Calculated properties

We ran GAM on HfRh2Zn (space group Fm-3m) and found that its density of states N(E) averaged over approximately E_F ± 0.4 eV is 0.276 states/eV per atom. We ran rev-vdW-DF2 on cesium tetrahydridoborate(001) (space group F-43m) (d_slab = 14.4 Å) and found that its calculated electronic band gap is 5.26 eV. We ran GW (G0W0 from r2SCAN) on I substituting for Cl in CaYO2Cl (space group C2/m) (1 in 6) and found that its calculated largest gap near E_F is 5.752 eV and its calculated gap between the highest occupied and lowest unoccupied levels is 5.752 eV. We ran HISS on CaMgCu2P2 (space group P-3m1) and found that its density of states N(E) averaged over approximately E_F ± 0.4 eV is 0.019 states/eV per atom.